crystal & case & functional & remark & charge state of lowest formation energy for E$_F$ from E$_v$ to E$_c$ of monolayer WSe$_2$ [e] \\
\hline
O vacancy complexed with NH near the amorphous HfO$_2$/monolayer WSe$_2$ interface & within non-crystalline HfO$_2$, 2.0 Å from interface no. 1 & HSE06+D3(BJ) & one site in one model; shallow levels aren't counted & 0.00 \\